Simulation summary

crystal; system; theory; remark; 0 K dissociation energy [eV]
removal of one neutral chlorine atom from gaseous MoOCl₃⁻ to leave MoOCl₂⁻; -; ωB97M-V//ωB97X-D3(BJ); not checked against measurements; 4.25
gas-phase dissociation In(tBu)2⁻ → In(tBu) + tBu⁻; -; ωB97M-V//ωB97X-D3(BJ); not checked against measurements; 2.28
removal of one neutral fluorine atom from gaseous IrF₃(OH)⁻ to leave IrF₂(OH)⁻; -; ωB97M-V//ωB97X-D3(BJ); not checked against measurements; 4.95
the gas-phase dissociation Cp⁺ → C5H4⁺ (SMILES [C]1C=CC=C1) + H; parent molecule: cyclopentadienyl radical; ωB97M-V//ωB97X-D3(BJ); not checked against measurements; 5.09
gas-phase release of a singly charged chlorine cation from PtCl(CO)⁺ to form Pt(CO); -; ωB97M-V//ωB97X-D3(BJ); "not checked against measurements; unsure, as CCSD(T) disagrees"; 6.40
gas-phase dissociation SnCl2(NEtMe)⁺ → SnCl2 + NEtMe⁺ (rearranged); -; ωB97M-V//ωB97X-D3(BJ); "not checked against measurements; the ion is at best metastable"; -1.68
the gas-phase dissociation RuOF2⁻ → RuOF + F⁻; -; ωB97M-V//ωB97X-D3(BJ); "not checked against measurements; a ground state's spin is unsure"; 3.44
the gas-phase dissociation Ge(GeH3)Cl3⁻ → GeCl3⁻ + GeH3; -; ωB97M-V//ωB97X-D3(BJ); not checked against measurements; 0.42
gas-phase dissociation ZrCl2(NEt2)⁺ (rearranged) → ZrCl2⁺ + NEt2; -; ωB97M-V//ωB97X-D3(BJ); not checked against measurements; 4.79
the gas-phase dissociation Fe(C4H6)(CO)2⁺ → Fe(CO)2 + 1,3-C4H6⁺; ligand: butadiene; ωB97M-V//ωB97X-D3(BJ); "not checked against measurements; a ground state's spin is unsure"; 3.99
gas-phase dissociation PH2(SiMe3)⁺ → PH2 + SiMe3⁺; -; ωB97M-V//ωB97X-D3(BJ); not checked against measurements; 1.05
removal of one neutral oxygen atom from gaseous HNO⁻ to leave NH⁻; -; ωB97M-V//ωB97X-D3(BJ); not checked against measurements; 5.18
gas-phase release of a singly charged chlorine cation from Si₂HCl₅⁺ to form SiCl₃SiHCl; parent molecule: pentachlorodisilane; ωB97M-V//ωB97X-D3(BJ); not checked against measurements; 7.93
the gas-phase dissociation InBr3(py)⁺ → InBr3⁺ + pyridine; py: pyridine; ωB97M-V//ωB97X-D3(BJ); not checked against measurements; 2.48
dissociation of gas-phase RuF(CO)₂⁺ into Ru(CO)₂⁺ and F; -; ωB97M-V//ωB97X-D3(BJ); "not checked against measurements; a ground state's spin is unsure"; 3.10
gas-phase dissociation MoCl4(NEt2)⁺ → MoCl3(NEt2) + Cl⁺; -; ωB97M-V//ωB97X-D3(BJ); "not checked against measurements; far from the other functionals; the ion is at best metastable"; 6.79
dissociation of gas-phase HfFCl₂⁺ into HfCl₂⁺ and F; -; ωB97M-V//ωB97X-D3(BJ); not checked against measurements; 6.45
the gas-phase dissociation RuCpH(CO)⁺ → RuH(CO) + Cp⁺; -; ωB97M-V//ωB97X-D3(BJ); not checked against measurements; 4.83
unimolecular decomposition SnFCl⁻ → F⁻ + SnCl in vacuum; -; ωB97M-V//ωB97X-D3(BJ); not checked against measurements; 3.08
the gas-phase dissociation TiCl4(NCMe)⁻ (in loosely held pieces) → TiCl3(NCMe)⁻ + Cl; NCMe: acetonitrile; ωB97M-V//ωB97X-D3(BJ); not checked against measurements; 4.51
the gas-phase dissociation GaCl(NH3)⁺ → GaCl + NH3⁺; -; ωB97M-V//ωB97X-D3(BJ); not checked against measurements; 2.35
dissociation of gas-phase SnCl₃(OSiH₃)⁺ into SnCl₂(OSiH₃)⁺ and Cl; -; ωB97M-V//ωB97X-D3(BJ); "not checked against measurements; the ion is at best metastable"; 1.51
the gas-phase dissociation SnCl3(NSi2H6)⁺ → SnCl3 + NSi2H6⁺ (rearranged); -; ωB97M-V//ωB97X-D3(BJ); "not checked against measurements; the ion is at best metastable"; -0.30
gas-phase dissociation GeMe2F⁺ → GeMeF⁺ + CH3; -; ωB97M-V//ωB97X-D3(BJ); not checked against measurements; 3.61